{"formula": "TaNbMoS₅Se", "sg": "P1", "xc": "rev-vdW-DF2", "remark": "doubtful: it includes the strain energy of another functional's geometry", "ΔH_mix relative to Ta₂MoS₅Se (Cm) and Nb₂MoS₅Se (Cm) [meV per atom]": -0.299}